Calculated properties

formula; symmetry; lab value; functional; result
columbite calcium metaniobate; -; density = 4.76 g/cm³ (from XRD lattice parameters); r2SCAN+rVV10; "density 4.79 g/cm3; signed distance to the hull of all other phases (positive above) -36 meV atom⁻¹; cohesive energy (E_coh) 6.82 eV per atom"
Cu5Al; C2/m, No. 12; -; r2SCAN; "density 8.03 g/cm3; signed distance to the hull of all other phases (positive above) 9 meV atom⁻¹; cohesive energy (E_coh) 3.97 eV per atom; DOS(EF) 0.30 per eV per atom"
ZnTe (zinc telluride); -; density = 5.72 g/cm³, cohesive energy = 2.4 eV per atom; r2SCAN; "density 5.60 g/cm3; signed distance to the hull of all other phases (positive above) -402 meV atom⁻¹; cohesive energy (E_coh) 2.44 eV per atom"
MgBeCl4; I-4, No. 82; -; r2SCAN+rVV10; "density 2.06 g/cm3; signed distance to the hull of all other phases (positive above) 63 meV atom⁻¹; cohesive energy (E_coh) 3.73 eV per atom"
RbAuN4; I4/mmm, No. 139; -; r2SCAN; "density 3.44 g/cm3; signed distance to the hull of all other phases (positive above) 119 meV atom⁻¹; cohesive energy (E_coh) 3.92 eV per atom"
TiTc2Sb; Fm-3m; -; r2SCAN; "density 9.71 g/cm3; signed distance to the hull of all other phases (positive above) -76 meV atom⁻¹; cohesive energy (E_coh) 5.34 eV per atom; DOS(EF) 0.50 per eV per atom"
ZrNiAl5; P4/mmm, No. 123; -; r2SCAN; "density 4.20 g/cm3; signed distance to the hull of all other phases (positive above) 21 meV atom⁻¹; cohesive energy (E_coh) 4.55 eV per atom; DOS(EF) 0.31 per eV per atom"
InReO4; I41/a, No. 88; -; r2SCAN+rVV10; "density 6.05 g/cm3; signed distance to the hull of all other phases (positive above) 233 meV atom⁻¹; cohesive energy (E_coh) 5.25 eV per atom"